DFT results

We ran DFT (PBE) on MoSn2S3Se3 [P3m1] (at 0.5 gigapascals) (remark: doubtful) and found that its near-Fermi-level density of states (DOS, window half-width ≈ 0.2 eV) is 0.200 states/eV per atom.
When AgPd2Sn [F-43m] is calculated with DFT (PBE), the near-Fermi-level density of states (DOS, window half-width ≈ 0.2 eV) is 0.414 states/eV per atom and the average band velocity magnitude at E_F is 8.844 10⁵ m/s.
We ran DFT-LDA on LaRh3Si2 [P6/mmm] (remark: doubtful) and found that its near-Fermi-level density of states (DOS, window half-width ≈ 0.2 eV) is 0.252 states/eV per atom.
When CoNiAl2 [P21] (-2% uniaxial strain parallel to [100]) is calculated with DFT (PBEsol), the near-Fermi-level density of states (DOS, window half-width ≈ 0.2 eV) is 0.753 states/eV per atom, the total energy per atom referenced to zero strain is 3.443 meV atom⁻¹ and the uniaxial stress (tension positive) is -4.775 GPa.
When NbNiSi [F-43m] (biaxial ε_∥ = -2.25%, (111) plane) is calculated with DFT-LDA, the near-Fermi-level density of states (DOS, window half-width ≈ 0.2 eV) is 0.880 states/eV per atom, the average band velocity magnitude at E_F is 3.229 10⁵ m/s, the total energy per atom referenced to zero strain is 15.06 meV atom⁻¹ and the mean in-plane normal stress in the tension-positive convention is -7.253 GPa.
We ran PW91 on RuGa [P4/mmm] (at 3 gigapascals) and found that its near-Fermi-level density of states (DOS, window half-width ≈ 0.2 eV) is 0.923 states/eV per atom and its average band velocity magnitude at E_F is 4.665 10⁵ m/s.
We ran WC on LiBiPb2O6 [P4/mmm] (remark: doubtful) and found that its near-Fermi-level density of states (DOS, window half-width ≈ 0.2 eV) is 0.106 states/eV per atom.
When Ag3CuCo2Sn2 [Pm] (same cell size and shape as Ag3CuPd2Sn2) is calculated with DFT (PBEsol), the near-Fermi-level density of states (DOS, window half-width ≈ 0.2 eV) is 0.827 states/eV per atom, the spin polarization ratio near the Fermi energy is -42.36 % and the largest local magnetic moment (spin contribution) is 1.065 μ_B.